r²SCAN predicts that an In atom (bonded to 6 O; 3.59 Å from the defect) at an O vacancy holding one H (charge +1; as H on metal; the missing O was bonded to 2 In, 1 Ga and 1 Zn; nearest metals Ga at 1.8 Å, In at 2.2 Å, In at 2.3 Å, Zn at 2.4 Å and In at 3.6 Å) in a-InGaZnO4 (cooling rate 270 K/ps) (remark: not checked against measurements; a learned potential made the glass; without the cell's charged background, about 0.2 eV higher per unit of positive charge; with the core hole its sign may differ) has an initial-state indium 1s core-electron binding energy minus its mean value in the film without defects of -0.06 eV and an In 1s BE shift (initial state only, same atom, defective minus pristine) of 0.12 eV.
r²SCAN predicts that an In atom (bonded to 5 O and 1 H; to 5 O without the defect; 2.34 Å from the defect) at an O vacancy holding one H (charge +1; as H on metal; the missing O was bonded to 3 In; nearest metals In at 2.3 Å, In at 2.7 Å, In at 2.8 Å, In at 2.8 Å and In at 3.6 Å) in amorphous In2O3 (remark: not checked against measurements; a learned potential made the glass; without the cell's charged background, about 0.2 eV higher per unit of positive charge; with the core hole its sign may differ) has an initial-state indium 1s core-electron binding energy minus its mean value in the film without defects of 0.08 eV and an In 1s BE shift (initial state only, same atom, defective minus pristine) of 0.01 eV.
r²SCAN gives an In atom (bonded to 5 O; 3.04 Å from the defect) at an O vacancy holding one H (charge -1; as H on metal; the missing O was bonded to 1 In and 2 Ga; nearest metals Ga at 1.8 Å, In at 2.1 Å, Ga at 2.7 Å, In at 3.2 Å and Zn at 3.3 Å) in In-Ga-Zn oxide (amorphous, 2:1:1 metal atomic ratio) (remark: not checked against measurements; a learned potential made the glass; it may ionize in a larger cell; metals trap two of the electrons, and in HSE06 such forms are almost never as stable as charge +1; includes a lasting rearrangement of the glass; without the cell's charged background, about 0.2 eV higher per unit of positive charge; with the core hole its sign may differ) an initial-state indium 1s core-electron binding energy minus its mean value in the film without defects of 0.18 eV and an In 1s BE shift (initial state only, same atom, defective minus pristine) of 0.02 eV.
r²SCAN predicts that an In atom (bonded to 6 O; to 5 O without the defect; 2.89 Å from the defect) at interstitial H (charge -1; as a hydroxyl; nearest metals Zn at 2.3 Å, Ga at 2.4 Å, Ga at 2.4 Å, In at 2.8 Å and In at 2.9 Å) in In-Ga-Zn oxide (amorphous, 2:2:1 metal atomic ratio) (remark: not checked against measurements; a learned potential made the glass; it may ionize in a larger cell; metals trap two of the electrons, and in HSE06 such forms are almost never as stable as charge +1; without the cell's charged background, about 0.2 eV higher per unit of positive charge; with the core hole its sign may differ) has an initial-state indium 1s core-electron binding energy minus its mean value in the film without defects of -0.22 eV and an In 1s BE shift (initial state only, same atom, defective minus pristine) of -0.40 eV.
r²SCAN predicts that an In atom (bonded to 6 O; 3.06 Å from the defect) at interstitial H (charge +1; as a hydroxyl; nearest metals Zn at 2.4 Å, In at 2.5 Å, In at 2.8 Å, In at 3.0 Å and In at 3.1 Å) in In-Ga-Zn oxide (amorphous, 5:1:3 metal atomic ratio) (remark: not checked against measurements; a learned potential made the glass; without the cell's charged background, about 0.2 eV higher per unit of positive charge; with the core hole its sign may differ) has an initial-state indium 1s core-electron binding energy minus its mean value in the film without defects of 0.16 eV and an In 1s BE shift (initial state only, same atom, defective minus pristine) of 0.11 eV.
r²SCAN predicts that an In atom (bonded to 5 O; 3.04 Å from the defect) at an O vacancy holding one H (charge +1; as H on metal; the missing O was bonded to 3 Ga; nearest metals Ga at 1.9 Å, Ga at 2.1 Å, Ga at 2.3 Å, In at 3.0 Å and Ga at 3.4 Å) in amorphous indium-gallium oxide (1:5 In:Ga) (remark: not checked against measurements; a learned potential made the glass; without the cell's charged background, about 0.2 eV higher per unit of positive charge; with the core hole its sign may differ) has an initial-state indium 1s core-electron binding energy minus its mean value in the film without defects of 0.51 eV and an In 1s BE shift (initial state only, same atom, defective minus pristine) of 0.19 eV.